Simulation summary

r2SCAN+rVV10 run on BaNi2Ge2(001) surface [I4/mmm, tetragonal], no spin finished: workfunction = 1.54 eV